Simulation summary

When a (11-20) slab of BaMoF6 (R-3m, rhombohedral) (7.5 Å film) is calculated with r2SCAN+D3(BJ)-ATM, the max. atomic spin moment ms is 1.224 μB. We ran PBEsol on K2MnI6 (Fm-3m) and found that its max. atomic spin moment ms is 3.215 μB.